Simulation summary

r²SCAN-L run on Ca3Al3Si2TaO14 (P321) (remark: doubtful) finished: mean electron mass = 2.43 m_e
PBEsol run on CaSnTi₂O₆ (calcium tin titanium oxide) (P4mm, No. 99) (remark: doubtful) finished: mean electron mass = 0.87 m_e
TASK run on C₈H₁₂S₄ (P1̄, No. 2), 1.5 GPa (remark: doubtful) finished: mean electron mass = 2.05 m_e
r²SCAN+rVV10 run on Al₄InP₂Sb₃ (Imm2, No. 44), +1.5% [001] uniaxial strain (remark: doubtful) finished: mean electron mass = 0.38 m_e
r2SCAN run on NiZnCl6 (R-3) finished: mean electron mass = 1.26 m_e
PBEsol run on CaCu₂GeSe₄ (I4̄, No. 82) (remark: doubtful: the gap is so narrow that the bands may be inverted) finished: mean electron mass = 0.07 m_e
HSE06 run on KTaO3 (Pm-3m), -0.5% biaxial strain in the (110) plane finished: mean electron mass = 0.40 m_e; vs observed: unstrained KTaO3 (perovskite, Pm-3m): electron mass = 0.8 m_e (density-of-states, Seebeck coefficient)
PBEsol run on SrSn₃Ti₄O₁₂ (strontium tin titanium oxide) (Amm2, No. 38), -1.5% [010] uniaxial strain (remark: doubtful) finished: mean electron mass = 1.16 m_e